Calculations on chlorine incorporated on the carbon sublattice complexed with nitrogen at an interstitial site (Cl$_{C}$–N$_{i}$) in 4H-silicon carbide (4H polytype, charge -1, spin 1/2, on the hexagonal site of C, about Cs symmetry, nucleus: C with 4 Si at 1.83 to 1.90 Å, 1.9 Å from the atom with the most spin, mean of 3 alike) with DD-PBE0 on HSE06 geometries yield an A$_{iso}$(¹³C) of 51.8 MHz, a dipolar part of the ¹³C hyperfine interaction, (A∥ − A$_{iso}$)/2 of 4.49 MHz and a local spin population from Voronoi analysis of 0.056 electrons. With PBEsol on HSE06 geometries, we obtain for substitutional aluminum complexed with substitutional magnesium (Al$_{C}$–Mg$_{C}$) in diamond (carbon) (charge 0, spin 1/2, about Cs symmetry, nucleus: C with 3 C at 1.50 to 1.53 Å and 1 Al at 1.93 Å, with the most spin, mean of 2 alike) an A$_{iso}$(¹³C) of 45.6 MHz, a dipolar part of the ¹³C hyperfine interaction, (A∥ − A$_{iso}$)/2 of 22.5 MHz and a local spin population from Voronoi analysis of 0.193 electrons.